Compound, Symmetry, Theory, Result
Ti₂SiMoC₄, P3m1, mBEEF, E_form -0.03 eV atom⁻¹
Ca₂AgCd, Fm3̄m, PBEsol, softest optical mode frequency at q = 0 (negative if unstable) 59.41 cm-1; λ 0.343; electron mean free path (EMFP) at 300 K 8.868 nm